Computed values

[PET-OMat-S (machine-learned potential)] Hf2Zr2C2SeS (space group P3m1), P3m1 order with 37% unlike pairs: energy relative to the P-6m2 ordering with 32% unlike pairs = 0.968 meV/atom